Calculated properties

Q: What does HSE06+D3 give for As$_{7}$PS$_{12}$ (space group Pm, No. 6) (on the lattice of Sb7PS12)?
A: The mean nearest-neighbour distance is 2.258 Å and the average distance from the As site to its first coordination shell is 2.519 Å.

Q: What does PBEsol give for GaMg$_{4}$Pt$_{2}$Sn (space group P$\bar{6}$m2, No. 187) (+1% uniaxial strain along [1-100])?
A: The mean atomic volume is 18.6 Å³/atom.

Q: What does MS2 give for AlB$_{4}$Ti (space group P6/mmm, No. 191)?
A: The near-Fermi-level density of states (DOS, window half-width ≈ 0.4 eV) is 0.203 states/eV per atom.

Task: estimate the TM result for Mo$_{2}$NbTa$_{3}$ (space group P4/mmm, No. 123).
Answer: mean atomic volume 17.0 Å³/atom

Q: What does r2SCAN give for AlGa$_{4}$NP$_{4}$ (space group P1, No. 1) (-2.4% biaxial strain in the (001) plane)?
A: The computed E$_{gap}$ is 1.67 eV.

Task: estimate the PBEsol result for CdF$_{6}$Hf (space group P4/mmm, No. 123) (-2.25% biaxial strain in the (001) plane) (remark: doubtful: the smearing may have much effect on the result).
Answer: spectral reflectance at 589 nm 2.253 %, refractive index at 589 nm 1.353 and imaginary part of the refractive index at 589 nm 0.009

Q: What does HSE06+BSE give for CaO$_{6}$SnTe (space group P312, No. 149) (+2% uniaxial strain along [1-100])?
A: The binding energy of the first direct exciton is 1.031 eV and the RI at 589 nm (incl. excitons) is 1.922.

Task: estimate the PBEsol result for Zn6STe5 (space group C2/m).
Answer: ρ 6.773 g/cm^3, mean nearest-neighbour distance 2.631 Å, lattice parameter along the a axis 20.50 Å, b-axis lattice constant 3.862 Å, lattice parameter c 6.975 Å and conventional unit cell angle β 109.3 deg